Within PET-OMAD-S (machine-learned potential), ordered InP0.875As0.125 (Cm, monoclinic) is found to have a wavenumber of the lowest-lying optical phonon at the Brillouin zone centre (negative if imaginary) of 38.66 cm⁻¹.